| crystal | symmetry | system | method | remark | formation energy [eV] |
|---|---|---|---|---|---|
| YRuIrSi2 | I-4m2 | neutral Ru vacancy, 25-atom cell, from the pure elements | rev-vdW-DF2 | doubtful: it includes the strain energy of another functional's geometry | 1.99 |
| hexagonal MgPt2Ga | P6_3/mmc, #194 | neutral Ga monovacancy (VGa), 32 atoms per supercell, pure elements as reference | GGA-PBEsol | - | 2.76 |
| tetragonal ordered Cs0.5Rb0.5H | P4/mmm, #123 | neutral Rb monovacancy (VRb), 32 atoms per supercell, pure elements as reference | r²SCAN | - | 2.54 |
| In4Ga3P6As | Imm2 | neutral P vacancy (site 3 of 6), 28-atom cell, from the pure elements | DFT-LDA | doubtful: it includes the strain energy of another functional's geometry | 2.54 |
| hexagonal PtNi6Ge | P-6m2, #187 | neutral Ni monovacancy (VNi) (site 1 of 2), 24 atoms per supercell, pure elements as reference | PET-OMat-S (machine-learned potential) | - | 1.14 |
| trigonal SrPdIn | P31m, #157 | neutral Sr monovacancy (VSr), 27 atoms per supercell, pure elements as reference | GGA-PBEsol | - | 2.63 |
| trigonal ordered Cs0.5K0.5ZnAs | P-3m1, #164 | neutral Cu interstitial defect (Cu_i), 24 atoms per supercell, pure elements as reference | r2SCAN+SOC | doubtful: it includes the strain energy of another functional's geometry | 1.96 |
| PtAu7 | Fm-3m | neutral Au vacancy (next to 10 Au and 2 Pt), 32-atom cell, Au-rich | r²SCAN | - | 0.67 |
| Sc3CoAu2 | P4/mmm | neutral Sc-on-Co antisite, 24-atom cell, from the pure elements | PET-OMat-S (machine-learned potential) | - | 1.82 |
| MoIn2SbO8 | Cmmm | neutral O vacancy (next to 1 Mo), 24-atom cell, from the pure elements | optPBE-vdW | not the ground state; doubtful: it includes the strain energy of another functional's geometry | 3.99 |
| rhombohedral Ba2LaRuO6 | R-3, #148 | neutral Ba monovacancy (VBa), 30 atoms per supercell, pure elements as reference | GGA-PBEsol | not the ground state | 6.63 |
| La2Ag3Zn4In | P-4m2 | neutral La-on-Ag antisite (4-fold site), 30-atom cell, from the pure elements | BEEF-vdW | doubtful: it includes the strain energy of another functional's geometry | 1.11 |